Crystal	Symmetry	Method	ΔHf [eV per atom]
Sn3Si5C4	Pm	PET-MAD-S 1.6 (machine-learned potential)	0.62